First-principles data

We ran r²SCAN on r²SCAN+rVV10 geometries on a surface W atom (bonded to 10 W, and to 3 C of the adsorbate; 0.1 Å above the adsorbate-free surface's top heavy atom) beside intact adsorbed benzaldehyde on clean W(110) surface (adsorption density 0.88 nm⁻²) and found that its W Bader charge (ground state) is 0.33 e and its Bader charge on core-ionised W, counting the hole's positive charge is -0.27 e.